DFT results

Compound  Case  Theory  Remark  Core-level Ge 3d5/2 binding energy (from the vacuum level of the adsorbate-free surface, calibrated to one measured line) [eV]  Core-level Ge 3d5/2 binding-energy shift (relative to the substrate's own line) [eV]
p(2×2) asymmetric-dimer reconstruction of clean Ge(100)  surface Ge atom (bonded to 3 Ge, and to Ge of the adsorbate; 0.4 Å below the adsorbate-free surface's top heavy atom) beside reacted GeCl4 (split into Cl2Ge (on Ge) and 2 × Cl (on Ge)), coverage = 0.78/nm2  PBEsol ΔSCF on r²SCAN+rVV10 geometries  its lab check passed, but had no case like this; a 3p hole stands in for the 3d one; other products may be lower  33.76  -0.06